Simulation summary

[optB88-vdW] ordered Mg0.5Cd0.5TiN2 in No. 7 (remark: doubtful: it includes the strain energy of another functional's geometry): ΔH_mix relative to CdTiN2 (Pna21) and MgTiN2 (Pna21) = 14.71 meV per atom